Calculated properties

Formula & Symmetry & System & Functional & Remark & Surface energy per unit area [J m⁻²] & expt. \\
\hline
BeZn4Se5 & I-4m2 & (100) surface, 5.9 Å film & DFT (PBE) & - & 0.4 & - \\
Mg$_{2}$Sn$_{2}$As$_{3}$ & #160 & (11$\bar{2}$0) face, thickness t = 4.0 Å & DFT-LDA & doubtful: it includes the strain energy of another functional's geometry & 0.6 & - \\
orthorhombic NiGe & #62 & (100) face, thickness t = 10.7 Å & revPBE & doubtful: it includes the strain energy of another functional's geometry & 1.5 & - \\
Pb$_{2}$PF & #166 & (11$\bar{2}$0) face, thickness t = 8.3 Å & DFT (r2SCAN) & doubtful: it includes the strain energy of another functional's geometry & 0.4 & - \\
zinc-blende InAs & F-43m & (110) surface, 12.9 Å film & DFT (PBEsol) & - & 0.5 & surface energy 0.43 J/m² (single crystal, (110) face, indentation) \\
RuCoAl$_{2}$ & #4 & (001) face, thickness t = 4.7 Å & DFT-LDA & - & 2.2 & - \\
CuAl2-type FeGe$_{2}$ & - & (101) face, thickness t = 5.6 Å & DFT (PBE) & not the ground state; doubtful: it includes the strain energy of another functional's geometry & 1.0 & - \\
Co$_{2}$PtCu & #47 & (110) face, thickness t = 6.3 Å & EAM (force field) & - & 2.2 & - \\